amorphous In-Zn oxide (In:Zn = 1:5), Zn atom (bonded to 4 O; to 5 O without the defect; 3.32 Å from the defect) at an O vacancy holding two H (charge 0; as two H on metals; the missing O was bonded to 2 In and 2 Zn; nearest metals Zn at 1.9 Å, In at 2.2 Å, In at 2.5 Å, Zn at 2.7 Å and Zn at 3.6 Å) / LAK on r²SCAN geometries (remark: such values missed their lab check; a learned potential made the glass) / quadrupole coupling C_Q of ⁶⁷Zn 26.6 MHz
amorphous 1:3:6 indium-gallium-zinc oxide, Zn atom (neighbours O at 1.95, 1.97 and 2.12 Å; H at 1.57 Å; nearest metal Zn at 2.79 Å; 1.57 Å from the defect) at interstitial H (charge -1; as H on metal; nearest metals Zn at 1.6 Å, Zn at 1.9 Å, Zn at 2.7 Å, Ga at 2.9 Å and Zn at 3.3 Å) / r2SCAN meta-GGA (remark: such values missed their lab check; a learned potential made the glass; usually not the lowest form at this charge; includes a lasting rearrangement of the glass) / quadrupole coupling C_Q of ⁶⁷Zn 28.2 MHz / field-gradient asymmetry η 0.68
a-GaZnO (Ga:Zn = 1:2), Zn atom (bonded to 4 O; to 5 O without the defect; 2.33 Å from the defect) at an O vacancy (charge +2; the missing O was bonded to 1 Ga and 3 Zn; nearest metals Zn at 2.3 Å, Zn at 2.8 Å, Zn at 3.3 Å, Zn at 3.3 Å and Zn at 3.6 Å) / HSE06 on r²SCAN geometries (remark: such values missed their lab check; a learned potential made the glass; includes a lasting rearrangement of the glass) / quadrupole coupling C_Q of ⁶⁷Zn 33.7 MHz
a-GaZnO (Ga:Zn = 1:5), Zn atom (bonded to 3 O; to 4 O without the defect; 2.74 Å from the defect) at an O vacancy holding one H (charge +1; as H on metal; the missing O was bonded to 1 Ga and 3 Zn; nearest metals Ga at 1.8 Å, Zn at 2.0 Å, Zn at 2.5 Å, Zn at 2.7 Å and Ga at 3.2 Å) / HSE06 on r²SCAN geometries (remark: such values missed their lab check; a learned potential made the glass) / quadrupole coupling C_Q of ⁶⁷Zn 44.6 MHz
amorphous 2:1:3 indium-gallium-zinc oxide, Zn atom (bonded to 4 O; 2.32 Å from the defect) at interstitial H (charge -1; as a hydroxyl; nearest metals Zn at 2.3 Å, In at 2.5 Å, Zn at 2.6 Å, In at 2.8 Å and In at 2.8 Å) / HSE06 on r²SCAN geometries (remark: such values missed their lab check; a learned potential made the glass; it may ionize in a larger cell; metals trap two of the electrons, and in HSE06 such forms are almost never as stable as charge +1) / quadrupole coupling C_Q of ⁶⁷Zn -20.8 MHz
a-GaZnO (Ga:Zn = 1:1), Zn atom (bonded to 4 O; 2.87 Å from the defect) at an O vacancy holding two H (charge 0; as two H on metals; the missing O was bonded to 2 Ga and 1 Zn; nearest metals Ga at 1.8 Å, Ga at 1.9 Å, Zn at 2.4 Å, Zn at 2.6 Å and Ga at 3.4 Å) / r2SCAN meta-GGA (remark: such values missed their lab check; a learned potential made the glass; includes a lasting rearrangement of the glass; the sign means little, as η is near 1) / quadrupole coupling C_Q of ⁶⁷Zn -36.4 MHz / field-gradient asymmetry η 1
amorphous 5:1:6 indium-gallium-zinc oxide, Zn atom (bonded to 4 O; 2.21 Å from the defect) at an O vacancy holding two H (charge 0; as two H on metals; the missing O was bonded to 4 Zn; nearest metals Zn at 1.9 Å, Zn at 1.9 Å, Zn at 1.9 Å, Zn at 2.2 Å and Ga at 3.5 Å) / r2SCAN meta-GGA (remark: such values missed their lab check; a learned potential made the glass) / quadrupole coupling C_Q of ⁶⁷Zn 35.3 MHz / field-gradient asymmetry η 0.14
amorphous 1:2:1 indium-gallium-zinc oxide, Zn atom (bonded to 4 O; 2.99 Å from the defect) at an O vacancy holding one H (charge +1; as H on metal; the missing O was bonded to 2 In and 1 Ga; nearest metals Ga at 1.9 Å, In at 2.3 Å, In at 2.3 Å, Zn at 3.0 Å and In at 3.7 Å) / HSE06 on r²SCAN geometries (remark: such values missed their lab check; a learned potential made the glass) / quadrupole coupling C_Q of ⁶⁷Zn -24.0 MHz
amorphous 1:1:4 indium-gallium-zinc oxide, Zn atom (bonded to 4 O; 2.81 Å from the defect) at an O vacancy holding one H (charge +1; as H on metal; the missing O was bonded to 1 In and 2 Zn; nearest metals Zn at 1.7 Å, Zn at 1.7 Å, Zn at 2.8 Å, In at 3.0 Å and In at 3.3 Å) / HSE06 on r²SCAN geometries (remark: such values missed their lab check; a learned potential made the glass; includes a lasting rearrangement of the glass) / quadrupole coupling C_Q of ⁶⁷Zn -18.4 MHz
a-InZnO (In:Zn = 1:3), Zn atom (bonded to 3 O; 1.88 Å from the defect) at an O vacancy (charge +2; the missing O was bonded to 4 Zn; nearest metals Zn at 1.5 Å, Zn at 1.9 Å, Zn at 2.8 Å, Zn at 2.9 Å and Zn at 3.0 Å) / HSE06 on r²SCAN geometries (remark: such values missed their lab check; a learned potential made the glass; includes a lasting rearrangement of the glass) / quadrupole coupling C_Q of ⁶⁷Zn 47.0 MHz
amorphous 5:1:3 indium-gallium-zinc oxide, Zn atom (bonded to 4 O; 2.91 Å from the defect) at an O vacancy with one H 3.7 Å away (charge +1; as H on metal; the missing O was bonded to 3 In and 1 Zn; the metals nearest to the vacant site are Zn at 1.6 Å, In at 2.1 Å, In at 2.6 Å, Zn at 3.0 Å and In at 3.0 Å) / LAK on r²SCAN geometries (remark: such values missed their lab check; a learned potential made the glass) / quadrupole coupling C_Q of ⁶⁷Zn -19.6 MHz
amorphous 3:2:1 indium-gallium-zinc oxide, Zn atom (neighbours O at 1.98, 1.98 and 1.99 Å; H at 1.67 Å; nearest metal Zn at 3.15 Å; 1.67 Å from the defect) at an O vacancy with one H 2.4 Å away (charge -1; as H on metal; the missing O was bonded to 1 In, 1 Ga and 2 Zn; the metals nearest to the vacant site are In at 1.7 Å, In at 1.9 Å, Ga at 2.5 Å, In at 2.5 Å and In at 3.4 Å) / r2SCAN meta-GGA (remark: such values missed their lab check; a learned potential made the glass; it may ionize in a larger cell; metals trap two of the electrons, and in HSE06 such forms are almost never as stable as charge +1) / quadrupole coupling C_Q of ⁶⁷Zn -12.9 MHz / field-gradient asymmetry η 0.25
reduced-density amorphous InGaZnO₄ (ρ = 4.75 g cm⁻³), Zn atom (neighbours O at 1.93, 2.01 and 2.08 Å; H at 1.58 Å; nearest metal Zn at 3.07 Å; 1.58 Å from the defect) at two interstitial H from a split H2 (charge 0; as one H on metal and a hydroxyl; the metals nearest to either H are Zn at 1.6 Å, Ga at 2.5 Å, Zn at 2.5 Å, Ga at 3.2 Å and In at 3.7 Å) / LAK on r²SCAN geometries (remark: such values missed their lab check; a learned potential made the glass; the sign means little, as η is near 1) / quadrupole coupling C_Q of ⁶⁷Zn 24.5 MHz / field-gradient asymmetry η 0.86
a-InZnO (In:Zn = 1:2), Zn atom (neighbours O at 1.88, 1.96 and 2.02 Å; H at 1.68 Å; nearest metal Zn at 2.72 Å; 1.68 Å from the defect) at an O vacancy holding two H (charge +2; as one H on metal and a hydroxyl; the missing O was bonded to 1 In and 3 Zn; nearest metals Zn at 1.7 Å, In at 1.9 Å, Zn at 2.2 Å, Zn at 2.7 Å and In at 3.3 Å) / HSE06 on r²SCAN geometries (remark: such values missed their lab check; a learned potential made the glass) / quadrupole coupling C_Q of ⁶⁷Zn -24.2 MHz / field-gradient asymmetry η 0.41
a-GaZnO (Ga:Zn = 2:1), Zn atom (bonded to 4 O; 3.24 Å from the defect) at an O vacancy holding one H (charge +1; as H on metal; the missing O was bonded to 3 Ga; nearest metals Ga at 1.6 Å, Ga at 2.2 Å, Ga at 2.7 Å, Zn at 3.2 Å and Ga at 3.5 Å) / HSE06 on r²SCAN geometries (remark: such values missed their lab check; a learned potential made the glass) / quadrupole coupling C_Q of ⁶⁷Zn 13.8 MHz
amorphous 2:3:1 indium-gallium-zinc oxide, Zn atom (bonded to 4 O; 3.23 Å from the defect) at interstitial H (charge +1; as a hydroxyl; nearest metals Ga at 2.3 Å, Zn at 2.5 Å, In at 2.6 Å, Ga at 3.0 Å and In at 3.2 Å) / HSE06 on r²SCAN geometries (remark: such values missed their lab check; a learned potential made the glass; the sign means little, as η is near 1) / quadrupole coupling C_Q of ⁶⁷Zn -7.1 MHz